Calculated properties

1. ordered Sn0.5Ge0.5S (Pmc2_1), 2D sheet, 2 monolayers: LDA m_e* 0.57 m₀
2. Ba3CaTi4O12 (barium calcium titanium oxide) (Im-3m): PBE m_e* 0.59 m₀
3. Cs3AgO (cesium silver oxide) (P6_3/mmc): r2SCAN (remark: doubtful) m_e* 0.65 m₀
4. ordered Hf0.5Zr0.5Cl4 (P2): PBE+D3(BJ) (remark: doubtful) m_e* 6.01 m₀
5. Mg2CdZn3O6 (magnesium cadmium zinc oxide) (C2): PBE+D4 m_e* 0.20 m₀
6. Li4SiGeO6 (Cm): PBEsol m_e* 0.57 m₀
7. In3Al2GaN6 (indium aluminum gallium nitride) (P31m): AM05 m_e* 0.13 m₀
8. ordered Ta0.75Nb0.25N (C2): AM05 (remark: doubtful) m_e* 0.44 m₀
9. ZrSn2S6 (zirconium tin sulfide) (C2/m), 2D sheet, 1L: r²SCAN+D3(BJ) m_e* 0.71 m₀
10. tetragonal SrSnO3 (I4/mcm): LDA m_e* 0.29 m₀
11. ordered Sc0.5In0.5N (Cm): PBEsol m_e* 0.49 m₀
12. Bi2LaFeO6 (bismuth lanthanum iron oxide) (R3): r2SCAN (remark: doubtful) m_e* 4.34 m₀
13. ScLa2AlO6 (scandium lanthanum aluminum oxide) (R-3): r2SCAN (remark: doubtful) m_e* 2.39 m₀
14. SnPtS2Se2 (Pm), 2D sheet, 1L: LDA m_e* 0.47 m₀
15. MgZn2Cd3O6 (magnesium zinc cadmium oxide) (P3m1): r2SCAN m_e* 0.15 m₀
16. InGa2AlO6 (indium gallium aluminum oxide) (Cm): r²SCAN+D4 m_e* 0.29 m₀